DFT results

amorphous In-Ga-Zn oxide (In:Ga:Zn = 1:3:2), O atom (bonded to 1 In, 1 Ga and 1 Zn at 1.82 to 2.09 Å), defect-free, quenched sample 2 by r2SCAN with semicore states (remark: such values missed their lab check; a learned potential made the glass) -> ¹⁷O quadrupole coupling constant (C_Q) 5.31 MHz
amorphous InGaZnO4 (cooled at 3 K/ps), O atom (neighbours Ga at 1.89 Å (which has 4 O), Zn at 1.96 Å (4 O), Zn at 2.02 Å (4 O), Ga at 2.09 Å (3 O); 3.23 Å from the defect) at an O vacancy holding one H (charge -1; as H on metal; the missing O was bonded to 2 Ga and 1 Zn; nearest metals Ga at 1.6 Å, Zn at 1.7 Å, Ga at 2.1 Å, Ga at 3.1 Å and Zn at 3.5 Å) by HSE06 on r2SCAN geometries (remark: such values missed their lab check; a learned potential made the glass; it may ionize in a larger cell; metals trap two of the electrons, and in HSE06 such forms are almost never as stable as charge +1; the sign means little, as η is near 1) -> ¹⁷O quadrupole coupling constant (C_Q) -2.87 MHz, asymmetry parameter η of the electric field gradient tensor 0.96
amorphous In-Ga-Zn oxide (In:Ga:Zn = 2:1:1), O atom (bonded to 2 In, 1 Ga and 1 Zn at 1.86 to 2.46 Å), defect-free, quenched sample 7 by HSE06 on r2SCAN geometries (remark: such values missed their lab check; a learned potential made the glass) -> ¹⁷O quadrupole coupling constant (C_Q) -4.70 MHz
a-Ga₂O₃, O atom (bonded to 4 Ga; 3.41 Å from the defect) at an O vacancy (charge +2; the missing O was bonded to 3 Ga; nearest metals Ga at 1.7 Å, Ga at 2.0 Å, Ga at 2.0 Å, Ga at 3.0 Å and Ga at 3.5 Å) by HSE06 on r2SCAN geometries (remark: such values missed their lab check; a learned potential made the glass; includes a lasting rearrangement of the glass) -> ¹⁷O quadrupole coupling constant (C_Q) -1.80 MHz
a-In–Ga–Zn–O with cation ratio In:Ga:Zn = 3:1:1, O atom (bonded to 3 In and 1 Zn; 2.79 Å from the defect) at an O vacancy (charge +2; the missing O was bonded to 4 In; nearest metals In at 2.3 Å, In at 2.4 Å, In at 2.5 Å, In at 2.6 Å and In at 3.6 Å) by LAK on r2SCAN geometries (remark: such values missed their lab check; a learned potential made the glass; the sign means little, as η is near 1) -> ¹⁷O quadrupole coupling constant (C_Q) 2.57 MHz
amorphous In-Ga-Zn oxide (In:Ga:Zn = 4:1:1), O atom (bonded to 4 In; 3.91 Å from the defect) at an O vacancy (charge 0; the missing O was bonded to 1 In and 2 Ga; nearest metals Ga at 1.4 Å, In at 1.9 Å, Ga at 2.0 Å, In at 3.5 Å and In at 3.6 Å) by LAK on r2SCAN geometries (remark: such values missed their lab check; a learned potential made the glass) -> ¹⁷O quadrupole coupling constant (C_Q) -1.64 MHz
a-In–Ga–Zn–O with cation ratio In:Ga:Zn = 1:1:4, O atom (bonded to 4 Zn at 1.94 to 2.27 Å), defect-free, quenched sample 3 by HSE06 on r2SCAN geometries (remark: such values missed their lab check; a learned potential made the glass; the sign means little, as η is near 1) -> ¹⁷O quadrupole coupling constant (C_Q) 2.46 MHz
amorphous In-Ga-Zn oxide (In:Ga:Zn = 1:4:1), O atom (bonded to 2 In, 1 Ga and 1 Zn at 1.87 to 2.31 Å), defect-free, quenched sample 2 by r2SCAN (remark: such values missed their lab check; a learned potential made the glass; the sign means little, as η is near 1) -> ¹⁷O quadrupole coupling constant (C_Q) -2.33 MHz, asymmetry parameter η of the electric field gradient tensor 0.98
amorphous In-Ga-O with In:Ga = 1:2, O atom (neighbours Ga at 1.82 Å (which has 4 O), In at 2.11 Å (6 O), In at 2.14 Å (6 O); 3.88 Å from the defect) at an O vacancy (charge 0; the missing O was bonded to 1 In and 2 Ga; nearest metals Ga at 1.6 Å, Ga at 1.8 Å, In at 2.2 Å, Ga at 3.2 Å and Ga at 3.5 Å) by HSE06 on r2SCAN geometries (remark: such values missed their lab check; a learned potential made the glass) -> ¹⁷O quadrupole coupling constant (C_Q) 5.26 MHz, asymmetry parameter η of the electric field gradient tensor 0.74
a-In–Ga–Zn–O with cation ratio In:Ga:Zn = 4:2:3, O atom (bonded to 3 In at 2.06 to 2.25 Å), defect-free, quenched sample 5 by r2SCAN with semicore states (remark: such values missed their lab check; a learned potential made the glass) -> ¹⁷O quadrupole coupling constant (C_Q) -3.19 MHz
amorphous In-Zn-O with In:Zn = 5:1, O atom (bonded to 3 In and 1 Zn at 2.10 to 2.21 Å), defect-free, quenched sample 2 by HSE06 on r2SCAN geometries (remark: such values missed their lab check; a learned potential made the glass) -> ¹⁷O quadrupole coupling constant (C_Q) -1.17 MHz
a-In–Ga–Zn–O with cation ratio In:Ga:Zn = 2:1:3, O atom (bonded to 3 In and 1 Zn; 3.14 Å from the defect) at an O vacancy holding one H (charge +1; as H on metal; the missing O was bonded to 1 In and 2 Zn; nearest metals Zn at 2.0 Å, Zn at 2.2 Å, In at 2.5 Å, Zn at 3.0 Å and In at 3.1 Å) by r2SCAN (remark: such values missed their lab check; a learned potential made the glass) -> ¹⁷O quadrupole coupling constant (C_Q) 2.52 MHz, asymmetry parameter η of the electric field gradient tensor 0.21
amorphous Ga-Zn-O with Ga:Zn = 1:1, O atom (bonded to 1 Ga and 3 Zn; to 4 Zn without the defect; 2.61 Å from the defect) at interstitial H (charge -1; as H on metal; nearest metals Zn at 1.7 Å, Zn at 1.9 Å, Zn at 2.3 Å, Zn at 2.8 Å and Zn at 3.0 Å) by r2SCAN (remark: such values missed their lab check; a learned potential made the glass; usually not the lowest form at this charge; includes a lasting rearrangement of the glass) -> ¹⁷O quadrupole coupling constant (C_Q) 1.68 MHz, asymmetry parameter η of the electric field gradient tensor 0.44
amorphous In-Ga-Zn oxide (In:Ga:Zn = 2:2:1), O atom (bonded to 2 In and 2 Zn at 2.02 to 2.19 Å), defect-free, quenched sample 8 by HSE06 on r2SCAN geometries (remark: such values missed their lab check; a learned potential made the glass) -> ¹⁷O quadrupole coupling constant (C_Q) 1.55 MHz
amorphous In-Zn-O with In:Zn = 1:1, O atom (bonded to 3 In and 1 Zn; 2.91 Å from the defect) at an O vacancy holding one H (charge +1; as H on metal; the missing O was bonded to 4 In; nearest metals In at 2.1 Å, In at 2.1 Å, In at 2.4 Å, In at 2.5 Å and In at 3.6 Å) by HSE06 on r2SCAN geometries (remark: such values missed their lab check; a learned potential made the glass) -> ¹⁷O quadrupole coupling constant (C_Q) 1.31 MHz
amorphous Ga-Zn-O with Ga:Zn = 1:5, O atom (bonded to 4 Zn; 2.50 Å from the defect) at an O vacancy holding one H (charge -1; as H on metal; the missing O was bonded to 4 Zn; nearest metals Zn at 1.7 Å, Zn at 2.1 Å, Zn at 2.2 Å, Zn at 2.7 Å and Ga at 3.1 Å) by HSE06 on r2SCAN geometries (remark: such values missed their lab check; a learned potential made the glass; it may ionize in a larger cell; metals trap two of the electrons, and in HSE06 such forms are almost never as stable as charge +1) -> ¹⁷O quadrupole coupling constant (C_Q) 3.01 MHz
amorphous In-Ga-O with In:Ga = 1:1, O atom (bonded to 2 In and 1 Ga; 3.05 Å from the defect) at interstitial H (charge +1; as a hydroxyl; nearest metals Ga at 2.4 Å, Ga at 2.5 Å, In at 2.5 Å, In at 2.6 Å and Ga at 3.1 Å) by r2SCAN (remark: such values missed their lab check; a learned potential made the glass) -> ¹⁷O quadrupole coupling constant (C_Q) 5.73 MHz, asymmetry parameter η of the electric field gradient tensor 0.64
a-In–Ga–Zn–O with cation ratio In:Ga:Zn = 3:1:2, O atom (bonded to 2 In and 2 Zn; 3.07 Å from the defect) at an O vacancy (charge 0; the missing O was bonded to 2 In, 1 Ga and 1 Zn; nearest metals Ga at 1.5 Å, In at 1.9 Å, Zn at 2.0 Å, In at 2.6 Å and Ga at 3.0 Å) by r2SCAN (remark: such values missed their lab check; a learned potential made the glass) -> ¹⁷O quadrupole coupling constant (C_Q) 2.02 MHz, asymmetry parameter η of the electric field gradient tensor 0.86
amorphous In-Ga-Zn oxide (In:Ga:Zn = 5:1:6), O atom (bonded to 1 In and 2 Zn; 3.16 Å from the defect) at an O vacancy holding one H (charge -1; as H on metal; the missing O was bonded to 1 In, 1 Ga and 1 Zn; nearest metals Ga at 1.6 Å, In at 2.2 Å, Zn at 2.9 Å, In at 3.3 Å and In at 3.5 Å) by r2SCAN (remark: such values missed their lab check; a learned potential made the glass; it may ionize in a larger cell; metals trap two of the electrons, and in HSE06 such forms are almost never as stable as charge +1) -> ¹⁷O quadrupole coupling constant (C_Q) 4.73 MHz, asymmetry parameter η of the electric field gradient tensor 0.43
a-In–Ga–Zn–O with cation ratio In:Ga:Zn = 2:1:2, O atom (bonded to 3 In and 1 Ga; 3.00 Å from the defect) at an O vacancy (charge +2; the missing O was bonded to 2 In, 1 Ga and 1 Zn; nearest metals Zn at 2.0 Å, Ga at 2.4 Å, In at 2.4 Å, In at 2.4 Å and Zn at 3.2 Å) by r2SCAN (remark: such values missed their lab check; a learned potential made the glass; includes a lasting rearrangement of the glass) -> ¹⁷O quadrupole coupling constant (C_Q) -0.86 MHz, asymmetry parameter η of the electric field gradient tensor 0.88
a-In–Ga–Zn–O with cation ratio In:Ga:Zn = 5:1:3, O atom (bonded to 3 In; 1.91 Å from the defect) at interstitial H (charge +1; as a hydroxyl; nearest metals In at 2.3 Å, In at 2.5 Å, In at 2.6 Å, Ga at 2.6 Å and In at 3.2 Å) by r2SCAN (remark: such values missed their lab check; a learned potential made the glass) -> ¹⁷O quadrupole coupling constant (C_Q) 4.76 MHz, asymmetry parameter η of the electric field gradient tensor 0.87
amorphous In-Zn-O with In:Zn = 1:5, O atom (bonded to 1 In and 3 Zn at 1.91 to 2.25 Å), defect-free, quenched sample 1 by HSE06 on r2SCAN geometries (remark: such values missed their lab check; a learned potential made the glass) -> ¹⁷O quadrupole coupling constant (C_Q) 2.72 MHz
amorphous In-Ga-O with In:Ga = 2:1, O atom (bonded to 4 In; 2.87 Å from the defect) at an O vacancy (charge +2; the missing O was bonded to 2 In and 1 Ga; nearest metals Ga at 1.8 Å, In at 2.5 Å, In at 2.6 Å, In at 2.9 Å and In at 3.4 Å) by r2SCAN (remark: such values missed their lab check; a learned potential made the glass; includes a lasting rearrangement of the glass) -> ¹⁷O quadrupole coupling constant (C_Q) 3.13 MHz, asymmetry parameter η of the electric field gradient tensor 0.71
a-In₂O₃, O atom (bonded to 3 In at 2.02 to 2.05 Å), defect-free, quenched sample 2 by LAK on r2SCAN geometries (remark: such values missed their lab check; a learned potential made the glass) -> ¹⁷O quadrupole coupling constant (C_Q) 5.23 MHz
amorphous In-Zn-O with In:Zn = 1:2, O atom (bonded to 2 In and 2 Zn; 3.69 Å from the defect) at interstitial H (charge -1; as a hydroxyl; nearest metals Zn at 2.3 Å, Zn at 2.4 Å, Zn at 2.5 Å, In at 2.8 Å and Zn at 3.0 Å) by r2SCAN (remark: such values missed their lab check; a learned potential made the glass; metals trap two of the electrons, and in HSE06 such forms are almost never as stable as charge +1) -> ¹⁷O quadrupole coupling constant (C_Q) -3.30 MHz, asymmetry parameter η of the electric field gradient tensor 0.77
a-In–Ga–Zn–O with cation ratio In:Ga:Zn = 10:1:1, O atom (bonded to 3 In and 1 Ga at 1.84 to 2.28 Å), defect-free, quenched sample 2 by LAK on r2SCAN geometries (remark: such values missed their lab check; a learned potential made the glass) -> ¹⁷O quadrupole coupling constant (C_Q) 1.80 MHz
amorphous In-Zn-O with In:Zn = 1:3, O atom (bonded to 4 Zn; 2.66 Å from the defect) at interstitial H (charge -1; as H on metal; nearest metals Zn at 1.7 Å, Zn at 1.7 Å, In at 2.6 Å, Zn at 2.8 Å and Zn at 3.0 Å) by r2SCAN (remark: such values missed their lab check; a learned potential made the glass; usually not the lowest form at this charge; includes a lasting rearrangement of the glass) -> ¹⁷O quadrupole coupling constant (C_Q) 2.45 MHz, asymmetry parameter η of the electric field gradient tensor 0.39
amorphous In-Ga-O with In:Ga = 3:1, O atom (bonded to 3 In and 1 Ga; 3.17 Å from the defect) at an O vacancy holding one H (charge -1; as H on metal; the missing O was bonded to 4 In; nearest metals Ga at 1.6 Å, In at 2.2 Å, In at 2.3 Å, In at 2.6 Å and In at 3.7 Å) by LAK on r2SCAN geometries (remark: such values missed their lab check; a learned potential made the glass; it may ionize in a larger cell; metals trap two of the electrons, and in HSE06 such forms are almost never as stable as charge +1) -> ¹⁷O quadrupole coupling constant (C_Q) -1.80 MHz
a-In–Ga–Zn–O with cation ratio In:Ga:Zn = 1:3:6, O atom (bonded to 4 Zn; 3.52 Å from the defect) at interstitial H (charge -1; as a hydroxyl; nearest metals Zn at 2.4 Å, Zn at 2.5 Å, Ga at 2.8 Å, Ga at 2.9 Å and Zn at 2.9 Å) by HSE06 on r2SCAN geometries (remark: such values missed their lab check; a learned potential made the glass; it may ionize in a larger cell; metals trap two of the electrons, and in HSE06 such forms are almost never as stable as charge +1) -> ¹⁷O quadrupole coupling constant (C_Q) 2.10 MHz